{"compound": "V3Mn4Si", "space_group": "#166", "system": "Nb substituting for vanadium (Nb_{V}) (8-fold site), site fraction 1/12", "method": "DFT (PBEsol)", "ΔE_sub [eV]": 0.91}
{"compound": "Y4ScSe7", "space_group": "#8", "system": "S substituting for Se (SSe) (site 5 of 7), site fraction 1/21", "method": "rev-vdW-DF2", "density of states within about 0.4 eV of the Fermi energy [states/eV per atom]": 0.238}
{"compound": "Pb2FeTaO6", "space_group": "I4/m", "system": "(100) surface, 8.4 Å film", "method": "r²SCAN+rVV10", "remark": "not the ground state", "ionisation energy [eV]": 5.59}
{"compound": "Ti4BN2", "space_group": "#63", "system": "neutral Ti-site vacancy (VTi) (next to 3 N), supercell of 42 atoms", "method": "DFT (PBEsol)", "density of states within about 0.4 eV of the Fermi energy [states/eV per atom]": 0.504}
{"compound": "Zr4SnS8", "space_group": "#166", "system": "Ta substituting for Zr (TaZr) (site 1 of 2), site fraction 1/8", "method": "DFT (PBEsol)", "ΔE_sub [eV]": 2.04}
{"compound": "RbSrSb", "space_group": "#129", "method": "DFT (PBEsol)", "C33 [GPa]": 27.92, "C44 [GPa]": 4.37, "νH": 0.308, "isotropic aggregate VP [km/s]": 2.654, "aggregate shear-wave velocity VS [km/s]": 1.398, "Debye temperature from elastic constants [K]": 131.5}
{"compound": "MgGa3", "space_group": "#221", "system": "(111) surface, d_slab = 11.9 Å", "method": "DFT (LDA)", "remark": "doubtful: it includes the strain energy of another functional's geometry", "E_surf [J m-2]": 0.65}
{"compound": "Ba3In2Ge4", "space_group": "#12", "method": "DFT (PBEsol)", "lowest Γ-point phonon frequency excluding acoustic modes (imaginary reported as negative) [cm-1]": 50.99}
{"compound": "IrAsTe", "space_group": "#29", "method": "MACE-MPA-0+D3(BJ) (machine-learned potential)", "ΔEf [eV per atom]": -0.47}
{"compound": "Hf2NbWC4", "space_group": "#12", "system": "(010) surface, d_slab = 7.9 Å", "method": "DFT (r2SCAN)", "E_surf [J m-2]": 3.26}
{"compound": "Ga3P2As", "space_group": "#186", "system": "Hg substituting for Ga (HgGa) (next to 1 As and 3 P), site fraction 1/24", "method": "MN15", "remark": "doubtful", "net μ_spin per cell [Bohr magnetons]": 0.000, "maximum local spin moment [Bohr magnetons]": 0.000}
{"compound": "NaLiTa2S4", "space_group": "#164", "system": "neutral Ta antisite on the Na site (TaNa), supercell size: 72 atoms, reference: pure elements", "method": "SCAN", "remark": "doubtful: it includes the strain energy of another functional's geometry", "energy of formation [eV]": 4.93}
{"compound": "Sr2Zn2P3", "space_group": "#2", "system": "Sn substituting for P (SnP) (4-fold site), site fraction 1/12", "method": "PBEsol+D3", "remark": "doubtful", "net μ_spin per cell [Bohr magnetons]": 0.199, "maximum local spin moment [Bohr magnetons]": 0.059}
{"compound": "NaMn3O6", "space_group": "#12", "system": "(010) surface, d_slab = 12.6 Å", "method": "r²SCAN+rVV10", "E_vac − E_CBM [eV]": 4.15}
{"compound": "RhPt3", "space_group": "P4/mmm", "system": "(110) surface, 7.8 Å film", "method": "DFT (LDA)", "remark": "doubtful: it includes the strain energy of another functional's geometry", "E_surf [J m-2]": 2.56}
{"compound": "HfNb2Ir9", "space_group": "#164", "method": "DFT (r2SCAN)", "volumetric mass density [g/cm³]": 19.35, "mean nearest-neighbour distance [Å]": 2.747, "lattice constant a [Å]": 5.534, "unit-cell edge length c [Å]": 6.776, "Nb–neighbour distance averaged over the 12 closest atoms [Å]": 2.760, "Hf–neighbour distance averaged over the 12 closest atoms [Å]": 2.781}